* Si(100)-(2×1), with one NH2 and one H on each dimer, and every NH2 on the same side of the row, recoil ejection of Si(NH2) from the surface, kick along the outward normal to the group Si(NH2) as a whole, which has 3 Si-Si bonds to the surface and whose Si lies 2.25 Å below the highest atom, 1.18 nm² cell at 0 K, one trajectory after a recoil of 8.5 eV: r2SCAN molecular dynamics potential energy gained by the system at time 107.12 fs 6.50 eV, potential energy gained by the system at time 137.97 fs 6.69 eV